compound & system & method & remark & result \\
\hline
a-InGaZnO4 (cooling rate 3 K/ps) & O atom (bonded to 3 In and 1 Ga at 1.81 to 2.49 Å), quenched, defect-free, sample ID 1 & DFT-r2SCAN & such values missed their lab check; a learned potential made the glass; the sign means little, as η is near 1 & C_Q (e²qQ/h) of ¹⁷O 3.11 MHz; electric field gradient asymmetry parameter 0.96 \\
gas-phase ion-pair formation e⁻ + Si(NEt2)(OMe)2 → Si(NEt2)(OMe)⁺ + OCH3⁻ + e⁻ & - & r2SCAN-D4//ωB97X-D3(BJ) & not checked against measurements & 0 K thermochemical threshold energy 8.97 eV \\